Calculated properties

InSbTe3 [Pnma], atomically thin sheet, 4L by r2SCAN+rVV10+SOC -> reciprocal of the direction-averaged inverse hole effective mass 0.406 mₑ
PtI3 [C2/c] by PBEsol (remark: doubtful: the gap is so narrow that the bands may be inverted) -> reciprocal of the direction-averaged inverse hole effective mass 1.102 mₑ
MgSe [Cm] by r2SCAN+rVV10 -> reciprocal of the direction-averaged inverse hole effective mass 0.609 mₑ
RbNaMgO2 [C2/c] by PBEsol (remark: doubtful) -> reciprocal of the direction-averaged inverse hole effective mass 5.616 mₑ
Cs3TlGa2O6 [C2/m] by PBEsol (remark: doubtful) -> reciprocal of the direction-averaged inverse hole effective mass 0.742 mₑ
Na3LiH4Se4 [P2] by LDA (remark: doubtful) -> reciprocal of the direction-averaged inverse hole effective mass 1.248 mₑ
SrCaGeO4 [Cmcm] by PBEsol (remark: doubtful: it relaxed to a cell whose proportions differ from the given one's by over 8%) -> reciprocal of the direction-averaged inverse hole effective mass 1.261 mₑ, energy of mixing ΔE_mix (reference states: Ca2GeO4 and Sr2GeO4, both in space group I4/mmm) 13.40 meV atom⁻¹
Cs2K2CdP2 [R-3m] by r2SCAN -> reciprocal of the direction-averaged inverse hole effective mass 1.484 mₑ
In4Se3S [P2/m], atomically thin sheet, layer number N = 1 by rVV10 (remark: doubtful) -> reciprocal of the direction-averaged inverse hole effective mass 3.642 mₑ
4H-AgI, atomically thin sheet, 2L by r2SCAN -> reciprocal of the direction-averaged inverse hole effective mass 0.548 mₑ
AgCuIn2S4 [I-42m] by r2SCAN -> reciprocal of the direction-averaged inverse hole effective mass 0.228 mₑ
Mo4S2Te3Se3 [Pm] by rVV10 -> reciprocal of the direction-averaged inverse hole effective mass 1.200 mₑ, Hill-averaged shear modulus GH 30.24 GPa, aggregate Young's modulus Y (VRH) 74.93 GPa, highest Γ-point phonon frequency of the simulation cell 369.7 1/cm, energy of mixing ΔE_mix (reference states: Mo2STe3 and Mo2SSe3, both in space group Pmn21) 15.96 meV atom⁻¹, Poisson's ratio from the Hill-averaged bulk and shear moduli 0.239
Zn2AlNO2 [Cmc21] by PBEsol -> reciprocal of the direction-averaged inverse hole effective mass 0.976 mₑ, Hill-averaged shear modulus GH 61.67 GPa, aggregate Young's modulus Y (VRH) 163.7 GPa, Poisson's ratio from the Hill-averaged bulk and shear moduli 0.327, aggregate compressional wave velocity VP 6.928 km s⁻¹
YScTa2Ir4P4 [Pm] by r2SCAN (remark: doubtful) -> reciprocal of the direction-averaged inverse hole effective mass 0.702 mₑ
Zn4In2AsPN8 [Pm] by PBEsol (remark: doubtful) -> reciprocal of the direction-averaged inverse hole effective mass 1.010 mₑ
Cs5AuBr4 [I4/mmm] by r2SCAN -> reciprocal of the direction-averaged inverse hole effective mass 1.006 mₑ
W3S2Te2Se2 [Imm2] by r2SCAN+rVV10 (remark: doubtful: the gap is so narrow that the bands may be inverted) -> reciprocal of the direction-averaged inverse hole effective mass 0.661 mₑ
AgSnInSe3 [Cmcm] by PBEsol -> reciprocal of the direction-averaged inverse hole effective mass 0.379 mₑ, Hill-averaged shear modulus GH 18.55 GPa, aggregate Young's modulus Y (VRH) 47.78 GPa, Poisson's ratio from the Hill-averaged bulk and shear moduli 0.288, aggregate compressional wave velocity VP 3.063 km s⁻¹
BaGe7As6P6 [P-1] by r2SCAN (remark: doubtful) -> reciprocal of the direction-averaged inverse hole effective mass 0.426 mₑ
Al3Ga3PAs2Sb3 [Cm] by r2SCAN -> reciprocal of the direction-averaged inverse hole effective mass 0.164 mₑ, energy of mixing ΔE_mix (reference states: Ga6PAs2Sb3 and Al6PAs2Sb3, both in space group Cm) 21.21 meV atom⁻¹
Tl2ZrBr6 [R-3] by rev-vdW-DF2 -> reciprocal of the direction-averaged inverse hole effective mass 1.331 mₑ
TiSn4S8Se2 [C2/m], sheet, 1 layer by rev-vdW-DF2 (remark: doubtful: the gap is so narrow that the bands may be inverted) -> reciprocal of the direction-averaged inverse hole effective mass 0.280 mₑ
Nb2Mo2O11 [R-3m], atomically thin sheet, layer number N = 1 by r2SCAN+D3(BJ) (remark: doubtful) -> reciprocal of the direction-averaged inverse hole effective mass 1.543 mₑ
FrAgSnCl5F [P1] by r2SCAN+SOC (remark: doubtful) -> reciprocal of the direction-averaged inverse hole effective mass 7.674 mₑ